Simulation summary

amorphous InGaZnO4 generated with a cooling rate of 3 K/ps, O atom (neighbours In at 2.02 Å (which has 5 O), In at 2.05 Å (5 O), In at 2.17 Å (5 O); 2.24 Å from the defect) at an O vacancy (charge +2; the missing O was bonded to 3 In; nearest metals In at 2.3 Å, In at 2.6 Å, In at 2.7 Å, Ga at 2.8 Å and Ga at 3.1 Å) by DFT-r2SCAN (remark: not checked against measurements; a learned potential made the glass; without the cell's charged background, about 0.2 eV higher per unit of positive charge; with the core hole its sign may differ) => initial-state ΔBE(O 1s) vs. the O mean in the defect-free film 0.04 eV, ΔEB(O 1s, initial state) with respect to the same site in the defect-free cell 0.76 eV
amorphous SiO2 with 4.1 F per nm², reaction F* + BuSH → SBu* + HF (BuSH = butanethiol), 1.45 nm² cell, gas at 10 Pa by transition-state theory on rev-vdW-DF2//r2SCAN+rVV10 (remark: this method missed its lab check on sticking probabilities; one patch of a glass that a learned potential made; the slab has a lower form; with estimated vibrations) => log10 of the net turnover frequency in s⁻¹ at 150 °C, neglecting competing reactions -13.6, log10 of the net turnover frequency in s⁻¹ at 250 °C, neglecting competing reactions -11.1, log10 of the net turnover frequency in s⁻¹ at 350 °C, neglecting competing reactions -9.4, log10 of the net turnover frequency in s⁻¹ at 450 °C, neglecting competing reactions -8.1